Hf3 N8 Si3 (Imm2, #44); PET-MAD-S 1.6 (machine-learned potential); volume 11.1 Å³ per atom
zinc-blende GaP (F-43m), (110) surface, 9.6 Å film; revPBE (remark: doubtful: it includes the strain energy of another functional's geometry); surface energy 0.67 J/m² [expt.: surface energy = 0.94 J/m² ((110) face, fracture energy, fracture experiments)]
Ge5Si2C (P3m1), In substituting for Ge (site 4 of 5), 20% In; GFN1-xTB (tight binding); density of states within about 0.4 eV of the Fermi level 0.202 states/eV per atom
(100)-oriented Cd2 S1 Se2 Zn1 surface (I-4m2, #119), 10.5-Å-thick slab; PBE+D3; electron affinity 4.24 eV